Computed values

With transition-state theory on rev-vdW-DF2//r²SCAN+rVV10 (no better than guessing on published processes), we obtain for the initial uptake of (tert-butyl)phosphine with no inhibitor on bare Si(100), with buckled dimers (p(2×2)) versus methylated amorphous SiO2 (a model of SiOCH), with 2.8 Si-CH3 and 1.4 OH per nm² (precursor at 10 Pa) (remark: this method missed its lab check on sticking probabilities; first steps on ideal surfaces, not a film's selectivity; one patch of a glass that a learned potential made; the limits are for a further step that takes 1 s or no time; the slab may have a lower form; this approach missed its lab check on selectivity; uptake on SiOCH may be too low; uptake on bare Si may be too low) a lower bound of the common logarithm of the bare Si to SiOCH uptake-rate ratio at T = 400 °C of 18.2, a lower bound of the common logarithm of the bare Si to SiOCH uptake-rate ratio at T = 500 °C of 15.6, a lower bound of the common logarithm of the bare Si to SiOCH uptake-rate ratio at T = 600 °C of 13.9, a high end of the range of log10(rate of uptake on adsorbate-free Si / rate on SiOCH) at 400 °C of 21.5, a high end of the range of log10(rate of uptake on adsorbate-free Si / rate on SiOCH) at 500 °C of 19.4 and a high end of the range of log10(rate of uptake on adsorbate-free Si / rate on SiOCH) at 600 °C of 17.7.